Calculations on YSc2P3 (yttrium scandium phosphide) (space group #71) with DFT-r2SCAN (remark: metallic, and in good metals electrons carry most of the heat) yield a B/G of 1.46, a longitudinal sound velocity v_L of 7.05 km/s, a sound velocity v_T (shear mode) of 4.22 km/s, an average sound velocity of 4.67 km/s, a θ_Debye of 510 K and a minimum lattice thermal conductivity of 1.2 W/m-K. With r2SCAN+U, we obtain for SrMnF4 (space group Cmcm) a ΔE_hull of 87 meV per atom and a theoretical density of 3.87 g cm⁻³. Calculations on intermetallic CaZn2Ga3 (space group #191) with DFT-r2SCAN yield an average QTAIM charge of Ca of 1.39 e, an average QTAIM charge of Zn of -0.14 e and an average QTAIM charge of Ga of -0.37 e. With DFT-r2SCAN, we obtain for intermetallic Ca4Mg3Zn2 (space group #12) a ρ × λ (worst axis) of 25.3 ×10⁻¹⁶ Ω m². With DFT-r2SCAN, we obtain for Mg5TiO4(BO3)2 (space group #26) a mean atoms-in-molecules (AIM) basin volume for Mg of 4.6 Å³, a mean atoms-in-molecules (AIM) basin volume for Ti of 7.0 Å³, a mean atoms-in-molecules (AIM) basin volume for B of 1.6 Å³ and a mean atoms-in-molecules (AIM) basin volume for O of 13.9 Å³. With DFT-r2SCAN, we obtain for intermetallic HfNb5Mo4 (space group #123) a bare plasma frequency ω_pl of 5.76 eV, a Fermi velocity v_F (rms) of 4.78 ×10⁵ m/s, a resistivity–mean free path product (ρλ) of 7.94 ×10⁻¹⁶ Ω m², a plasma frequency along the direction where it is lowest of 4.21 eV, a Drude plasma energy (maximum over directions) of 6.39 eV and a ρ_0λ along the best axis of 6.32 ×10⁻¹⁶ Ω m². Calculations on Mo5N6 (molybdenum nitride) (space group #193) with DFT-r2SCAN yield a bare plasma frequency ω_pl of 1.56 eV, a Fermi velocity v_F (rms) of 3.56 ×10⁵ m/s, a resistivity–mean free path product (ρλ) of 76.6 ×10⁻¹⁶ Ω m², a plasma frequency along the direction where it is lowest of 1.52 eV, a Drude plasma energy (maximum over directions) of 1.64 eV and a ρ_0λ along the best axis of 73.9 ×10⁻¹⁶ Ω m². Calculations on NaCuZrSe2S (space group #63) with DFT-r2SCAN yield an effective mass of electrons of 0.61 m_e. With r2SCAN+rVV10, we obtain for NaVTe2 (space group C2/m) a small-sphere absorption in water over the 400–700 nm range of 9.6 μm²/μm³ and a small-sphere absorption in water over the 700–1350 nm range of 4.8 μm²/μm³. Calculations on Rb2Li2ZrO4 (space group C2/m) with r2SCAN+SOC yield a VB spin splitting of 0.00 meV, a valence-band linear Rashba/Dresselhaus spin-splitting coefficient of 0.00 eV Å, a conduction band spin-splitting energy of 0.00 meV and a conduction band spin splitting parameter α_c of 0.00 eV Å. Calculations on TlVCl3 (thallium vanadium chloride) (space group #194) with r2SCAN+U+rVV10 yield a magnetization M of 0.00 μ_B/atom. Calculations on KSrMnBr5 (potassium strontium manganese bromide) (space group #15) with r2SCAN+U+rVV10 yield a magnitude of the Sr quadrupole coupling constant of 38.4 MHz, a frequency of the uppermost Sr NQR line of 6.37 MHz, an electric field gradient (EFG) V_zz at manganese nuclei of 1.32 ×10²¹ V/m², an EFG asymmetry parameter η at the Mn site of 0.69, a magnitude of the Mn quadrupole coupling constant of 10.6 MHz and a frequency of the uppermost Mn NQR line of 2.94 MHz.